{"formula": "amorphous InGaZnO4 (cooled at 3 K/ps)", "case": "Zn atom (neighbours O at 1.90, 1.90 and 2.02 Å; nearest metal Zn at 3.00 Å; 1.75 Å from the defect) at an O vacancy (charge +1; the missing O was bonded to 2 In, 1 Ga and 1 Zn; nearest metals Zn at 1.8 Å, In at 2.0 Å, Ga at 2.1 Å, In at 3.1 Å and Ga at 3.6 Å)", "xc": "LAK on r2SCAN geometries", "remark": "not checked against measurements; a learned potential made the glass; it may ionize in a larger cell; the isotropic part lacks core polarization; this form is never the stable one in HSE06", "isotropic ⁶⁷Zn hyperfine coupling constant [MHz]": 77.0, "⁶⁷Zn hyperfine principal value (smallest in magnitude) [MHz]": 66.0, "intermediate-magnitude ⁶⁷Zn A-tensor principal component [MHz]": 73.0, "zinc-67 principal hyperfine parameter A of largest magnitude [MHz]": 91.0}